Calculations on NiPdZn2 (P4/mmm) with DFT-r2SCAN yield an average volume per atom of 12.8 Å³/atom.